amorphous InGaZnO4 of low density (4.75 g/cm³), O atom (bonded to 1 Ga and 2 Zn; 3.11 Å from the defect) at an O vacancy holding one H (charge +1; as H on metal; the missing O was bonded to 1 Ga and 3 Zn; nearest metals Ga at 1.7 Å, Zn at 2.0 Å, Zn at 2.3 Å, Zn at 2.6 Å and Ga at 3.8 Å)
functional: DFT-r2SCAN
remark: not checked against measurements; a learned potential made the glass; without the cell's charged background, about 0.2 eV higher per unit of positive charge; with the core hole its sign may differ
initial-state O 1s core-level binding energy shift relative to the O average in the defect-free film: 0.29 eV
initial-state O 1s core-level shift (CLS) from the same atom's binding energy in the pristine structure: 0.47 eV

a-InGaO (In:Ga = 1:1), O atom (bonded to 1 In and 2 Ga; 3.25 Å from the defect) at an O vacancy (charge 0; the missing O was bonded to 3 In; nearest metals In at 1.8 Å, In at 2.0 Å, In at 2.0 Å, Ga at 3.2 Å and In at 3.6 Å)
functional: DFT-r2SCAN
remark: not checked against measurements; a learned potential made the glass; with the core hole its sign may differ
initial-state O 1s core-level binding energy shift relative to the O average in the defect-free film: 0.52 eV
initial-state O 1s core-level shift (CLS) from the same atom's binding energy in the pristine structure: -0.03 eV

a-GaZnO (Ga:Zn = 2:1), O atom (bonded to 2 Ga and 1 Zn; 3.16 Å from the defect) at an O vacancy holding two H (charge +2; as one H on metal and a hydroxyl; the missing O was bonded to 3 Ga; nearest metals Ga at 1.6 Å, Ga at 2.0 Å, Ga at 2.7 Å, Ga at 3.4 Å and Ga at 3.4 Å)
functional: DFT-r2SCAN
remark: not checked against measurements; a learned potential made the glass; includes a lasting rearrangement of the glass; without the cell's charged background, about 0.2 eV higher per unit of positive charge; with the core hole its sign may differ
initial-state O 1s core-level binding energy shift relative to the O average in the defect-free film: -0.16 eV
initial-state O 1s core-level shift (CLS) from the same atom's binding energy in the pristine structure: -0.33 eV

amorphous Ga2O3, O atom (bonded to 3 Ga; 3.12 Å from the defect) at an O vacancy holding one H (charge +1; as H on metal; the missing O was bonded to 4 Ga; nearest metals Ga at 1.8 Å, Ga at 2.1 Å, Ga at 2.2 Å, Ga at 2.3 Å and Ga at 3.4 Å)
functional: DFT-r2SCAN
remark: not checked against measurements; a learned potential made the glass; without the cell's charged background, about 0.2 eV higher per unit of positive charge; with the core hole its sign may differ
initial-state O 1s core-level binding energy shift relative to the O average in the defect-free film: 0.25 eV
initial-state O 1s core-level shift (CLS) from the same atom's binding energy in the pristine structure: 0.20 eV

HfO2 on Ga-terminated GaAs(001), model's only O atom bonded to one Ga and one Hf in the amorphous HfO2 in a stack
functional: PBEsol on HSE06 geometries
remark: atoms' shifts narrowly missed their lab check; one small model of the interface
initial-state O 1s BE shift vs. the mean BE inside a-HfO2: -0.52 eV

amorphous oxide with a metal composition of In:Ga:Zn = 2:1:1, O atom (bonded to 1 In, 1 Ga and 1 Zn; 3.04 Å from the defect) at an O vacancy holding two H (charge +2; as one H on metal and a hydroxyl; the missing O was bonded to 1 In, 1 Ga and 1 Zn; nearest metals Ga at 1.8 Å, Zn at 2.1 Å, In at 2.1 Å, Ga at 3.0 Å and Zn at 3.6 Å)
functional: DFT-r2SCAN
remark: not checked against measurements; a learned potential made the glass; includes a lasting rearrangement of the glass; without the cell's charged background, about 0.2 eV higher per unit of positive charge; with the core hole its sign may differ
initial-state O 1s core-level binding energy shift relative to the O average in the defect-free film: 0.08 eV
initial-state O 1s core-level shift (CLS) from the same atom's binding energy in the pristine structure: 0.29 eV

a-InZnO (In:Zn = 1:3), O atom (neighbours Zn at 1.88 Å (which has 4 O), Zn at 1.98 Å (4 O), Zn at 2.05 Å (4 O), In at 2.28 Å (6 O)), quenched structure 3, no defects
functional: DFT-r2SCAN
remark: not checked against measurements; a learned potential made the glass
initial-state O 1s core-level binding energy shift relative to the O average in the defect-free film: -0.20 eV

amorphous oxide with a metal composition of In:Ga:Zn = 2:1:2, O atom (bonded to 1 In and 3 Zn; 3.57 Å from the defect) at an O vacancy (charge +2; the missing O was bonded to 1 Ga and 3 Zn; nearest metals Ga at 2.1 Å, Zn at 2.2 Å, Zn at 2.3 Å, Zn at 2.7 Å and Zn at 3.2 Å)
functional: DFT-r2SCAN
remark: not checked against measurements; a learned potential made the glass; includes a lasting rearrangement of the glass; without the cell's charged background, about 0.2 eV higher per unit of positive charge; with the core hole its sign may differ
initial-state O 1s core-level binding energy shift relative to the O average in the defect-free film: 0.25 eV
initial-state O 1s core-level shift (CLS) from the same atom's binding energy in the pristine structure: 0.08 eV

amorphous oxide with a metal composition of In:Ga:Zn = 1:3:6, O atom (bonded to 1 Ga and 3 Zn; 3.24 Å from the defect) at an O vacancy (charge 0; the missing O was bonded to 1 Ga and 3 Zn; nearest metals Zn at 1.4 Å, Zn at 1.6 Å, Zn at 2.0 Å, Ga at 2.5 Å and Zn at 2.9 Å)
functional: DFT-r2SCAN
remark: not checked against measurements; a learned potential made the glass; with the core hole its sign may differ
initial-state O 1s core-level binding energy shift relative to the O average in the defect-free film: 0.47 eV
initial-state O 1s core-level shift (CLS) from the same atom's binding energy in the pristine structure: 0.33 eV

a-InZnO (In:Zn = 1:1), O atom (bonded to 3 Zn; 3.57 Å from the defect) at an O vacancy (charge 0; the missing O was bonded to 2 In and 1 Zn; nearest metals In at 1.7 Å, Zn at 1.7 Å, In at 1.8 Å, Zn at 3.4 Å and Zn at 3.5 Å)
functional: DFT-r2SCAN
remark: not checked against measurements; a learned potential made the glass; with the core hole its sign may differ
initial-state O 1s core-level binding energy shift relative to the O average in the defect-free film: -0.44 eV
initial-state O 1s core-level shift (CLS) from the same atom's binding energy in the pristine structure: -0.09 eV

amorphous oxide with a metal composition of In:Ga:Zn = 1:1:4, O atom (bonded to 2 In and 2 Zn; 2.73 Å from the defect) at an O vacancy holding one H (charge -1; as H on metal; the missing O was bonded to 1 In, 1 Ga and 1 Zn; nearest metals Ga at 2.0 Å, In at 2.1 Å, Zn at 2.4 Å, In at 3.2 Å and Zn at 3.5 Å)
functional: DFT-r2SCAN
remark: not checked against measurements; a learned potential made the glass; it may ionize in a larger cell; metals trap two of the electrons, and in HSE06 such forms are almost never as stable as charge +1; without the cell's charged background, about 0.2 eV higher per unit of positive charge; with the core hole its sign may differ
initial-state O 1s core-level binding energy shift relative to the O average in the defect-free film: 0.22 eV
initial-state O 1s core-level shift (CLS) from the same atom's binding energy in the pristine structure: 0.10 eV

a-InGaO (In:Ga = 1:2), O atom (bonded to 2 In and 1 Ga; to 2 In and 2 Ga without the defect; 3.83 Å from the defect) at an O vacancy holding one H (charge +1; as H on metal; the missing O was bonded to 2 In and 1 Ga; nearest metals Ga at 1.9 Å, In at 2.2 Å, In at 2.4 Å, Ga at 3.0 Å and Ga at 3.4 Å)
functional: DFT-r2SCAN
remark: not checked against measurements; a learned potential made the glass; without the cell's charged background, about 0.2 eV higher per unit of positive charge; with the core hole its sign may differ
initial-state O 1s core-level binding energy shift relative to the O average in the defect-free film: -0.35 eV
initial-state O 1s core-level shift (CLS) from the same atom's binding energy in the pristine structure: 0.17 eV

amorphous oxide with a metal composition of In:Ga:Zn = 5:1:3, O atom (bonded to 1 In and 3 Zn; 3.79 Å from the defect) at interstitial H (charge -1; as a hydroxyl; nearest metals Zn at 2.4 Å, In at 2.6 Å, Zn at 2.6 Å, In at 2.7 Å and Zn at 2.9 Å)
functional: DFT-r2SCAN
remark: not checked against measurements; a learned potential made the glass; it may ionize in a larger cell; metals trap two of the electrons, and in HSE06 such forms are almost never as stable as charge +1; includes a lasting rearrangement of the glass; without the cell's charged background, about 0.2 eV higher per unit of positive charge; with the core hole its sign may differ
initial-state O 1s core-level binding energy shift relative to the O average in the defect-free film: -0.70 eV
initial-state O 1s core-level shift (CLS) from the same atom's binding energy in the pristine structure: -0.67 eV

a-GaZnO (Ga:Zn = 1:1), O atom (bonded to 2 Ga and 1 Zn; 3.21 Å from the defect) at interstitial H (charge -1; as a hydroxyl; nearest metals Ga at 2.5 Å, Ga at 2.5 Å, Zn at 2.5 Å, Zn at 2.6 Å and Zn at 2.8 Å)
functional: DFT-r2SCAN
remark: not checked against measurements; a learned potential made the glass; metals trap two of the electrons, and in HSE06 such forms are almost never as stable as charge +1; without the cell's charged background, about 0.2 eV higher per unit of positive charge; with the core hole its sign may differ
initial-state O 1s core-level binding energy shift relative to the O average in the defect-free film: 0.00 eV
initial-state O 1s core-level shift (CLS) from the same atom's binding energy in the pristine structure: -0.10 eV

amorphous In-Ga-Zn oxide (In:Ga:Zn = 3:2:1), O atom (bonded to 4 In; 3.25 Å from the defect) at an O vacancy holding one H (charge -1; as H on metal; the missing O was bonded to 2 In, 1 Ga and 1 Zn; nearest metals Ga at 2.1 Å, In at 2.1 Å, Zn at 2.4 Å, In at 2.5 Å and In at 3.6 Å)
functional: DFT-r2SCAN
remark: not checked against measurements; a learned potential made the glass; metals trap two of the electrons, and in HSE06 such forms are almost never as stable as charge +1; includes a lasting rearrangement of the glass; without the cell's charged background, about 0.2 eV higher per unit of positive charge; with the core hole its sign may differ
initial-state O 1s core-level binding energy shift relative to the O average in the defect-free film: -0.59 eV
initial-state O 1s core-level shift (CLS) from the same atom's binding energy in the pristine structure: -0.13 eV

amorphous In-Ga oxide (In:Ga = 2:1), O atom (neighbours Ga at 1.91 Å (which has 4 O), Ga at 1.95 Å (6 O), In at 2.15 Å (4 O); 2.25 Å from the defect) at an O vacancy holding one H (charge +1; as H on metal; the missing O was bonded to 2 In and 1 Ga; nearest metals Ga at 1.9 Å, In at 2.0 Å, In at 2.1 Å, Ga at 3.4 Å and In at 3.6 Å)
functional: DFT-r2SCAN
remark: not checked against measurements; a learned potential made the glass; without the cell's charged background, about 0.2 eV higher per unit of positive charge; with the core hole its sign may differ
initial-state O 1s core-level binding energy shift relative to the O average in the defect-free film: 0.00 eV
initial-state O 1s core-level shift (CLS) from the same atom's binding energy in the pristine structure: 0.57 eV

a-InZnO (In:Zn = 2:1), O atom (bonded to 4 In; 3.08 Å from the defect) at an O vacancy holding one H (charge +1; as H on metal; the missing O was bonded to 4 In; nearest metals In at 2.1 Å, In at 2.2 Å, In at 2.6 Å, In at 3.0 Å and In at 3.5 Å)
functional: DFT-r2SCAN
remark: not checked against measurements; a learned potential made the glass; without the cell's charged background, about 0.2 eV higher per unit of positive charge; with the core hole its sign may differ
initial-state O 1s core-level binding energy shift relative to the O average in the defect-free film: 0.47 eV
initial-state O 1s core-level shift (CLS) from the same atom's binding energy in the pristine structure: 0.01 eV

amorphous oxide with a metal composition of In:Ga:Zn = 1:1:2, O atom (bonded to 2 In and 2 Zn; 2.63 Å from the defect) at an O vacancy (charge 0; the missing O was bonded to 2 Ga and 1 Zn; nearest metals Ga at 1.4 Å, Ga at 1.4 Å, Zn at 2.1 Å, In at 3.1 Å and Zn at 3.2 Å)
functional: DFT-r2SCAN
remark: not checked against measurements; a learned potential made the glass; with the core hole its sign may differ
initial-state O 1s core-level binding energy shift relative to the O average in the defect-free film: 0.04 eV
initial-state O 1s core-level shift (CLS) from the same atom's binding energy in the pristine structure: 0.22 eV

amorphous oxide with a metal composition of In:Ga:Zn = 1:3:2, O atom (bonded to 3 Ga; 3.72 Å from the defect) at an O vacancy holding two H (charge +2; as one H on metal and a hydroxyl; the missing O was bonded to 2 Ga and 1 Zn; nearest metals Ga at 1.7 Å, Zn at 1.9 Å, Ga at 2.5 Å, Ga at 3.1 Å and In at 3.5 Å)
functional: DFT-r2SCAN
remark: not checked against measurements; a learned potential made the glass; without the cell's charged background, about 0.2 eV higher per unit of positive charge; with the core hole its sign may differ
initial-state O 1s core-level binding energy shift relative to the O average in the defect-free film: 0.49 eV
initial-state O 1s core-level shift (CLS) from the same atom's binding energy in the pristine structure: 0.00 eV

amorphous oxide with a metal composition of In:Ga:Zn = 1:2:1, O atom (bonded to 1 In and 2 Ga; 1.60 Å from the defect) at interstitial H (charge -1; as a hydroxyl; nearest metals Ga at 2.3 Å, In at 2.5 Å, Ga at 2.6 Å, In at 2.8 Å and Ga at 2.9 Å)
functional: DFT-r2SCAN
remark: not checked against measurements; a learned potential made the glass; it may ionize in a larger cell; metals trap two of the electrons, and in HSE06 such forms are almost never as stable as charge +1; includes a lasting rearrangement of the glass; without the cell's charged background, about 0.2 eV higher per unit of positive charge; with the core hole its sign may differ
initial-state O 1s core-level binding energy shift relative to the O average in the defect-free film: 0.48 eV
initial-state O 1s core-level shift (CLS) from the same atom's binding energy in the pristine structure: 0.25 eV

a-InGaO (In:Ga = 1:5), O atom (bonded to 3 Ga; 3.49 Å from the defect) at interstitial H (charge -1; as a hydroxyl; nearest metals Ga at 2.5 Å, In at 2.6 Å, Ga at 2.7 Å, Ga at 3.0 Å and Ga at 3.1 Å)
functional: DFT-r2SCAN
remark: not checked against measurements; a learned potential made the glass; metals trap two of the electrons, and in HSE06 such forms are almost never as stable as charge +1; without the cell's charged background, about 0.2 eV higher per unit of positive charge; with the core hole its sign may differ
initial-state O 1s core-level binding energy shift relative to the O average in the defect-free film: -0.53 eV
initial-state O 1s core-level shift (CLS) from the same atom's binding energy in the pristine structure: -0.17 eV

amorphous In-Ga-Zn oxide (In:Ga:Zn = 4:1:1), O atom (bonded to 2 In and 2 Ga; 3.64 Å from the defect) at an O vacancy (charge +2; the missing O was bonded to 3 In and 1 Zn; nearest metals In at 2.4 Å, In at 2.4 Å, In at 2.5 Å, Zn at 2.5 Å and Zn at 3.2 Å)
functional: DFT-r2SCAN
remark: not checked against measurements; a learned potential made the glass; without the cell's charged background, about 0.2 eV higher per unit of positive charge; with the core hole its sign may differ
initial-state O 1s core-level binding energy shift relative to the O average in the defect-free film: 0.75 eV
initial-state O 1s core-level shift (CLS) from the same atom's binding energy in the pristine structure: 0.23 eV

a-InGaO (In:Ga = 3:1), O atom (bonded to 3 In; 3.09 Å from the defect) at an O vacancy holding one H (charge +1; as H on metal; the missing O was bonded to 1 In and 2 Ga; nearest metals Ga at 1.7 Å, In at 2.2 Å, Ga at 2.4 Å, Ga at 2.7 Å and Ga at 3.5 Å)
functional: DFT-r2SCAN
remark: not checked against measurements; a learned potential made the glass; without the cell's charged background, about 0.2 eV higher per unit of positive charge; with the core hole its sign may differ
initial-state O 1s core-level binding energy shift relative to the O average in the defect-free film: -0.20 eV
initial-state O 1s core-level shift (CLS) from the same atom's binding energy in the pristine structure: 0.21 eV

amorphous oxide with a metal composition of In:Ga:Zn = 3:1:2, O atom (bonded to 1 In and 3 Zn; to 1 In and 4 Zn without the defect; 2.86 Å from the defect) at an O vacancy (charge 0; the missing O was bonded to 2 In, 1 Ga and 1 Zn; nearest metals In at 1.5 Å, In at 1.7 Å, Ga at 2.3 Å, Zn at 2.9 Å and Ga at 3.4 Å)
functional: DFT-r2SCAN
remark: not checked against measurements; a learned potential made the glass; includes a lasting rearrangement of the glass; with the core hole its sign may differ
initial-state O 1s core-level binding energy shift relative to the O average in the defect-free film: -0.18 eV
initial-state O 1s core-level shift (CLS) from the same atom's binding energy in the pristine structure: -0.11 eV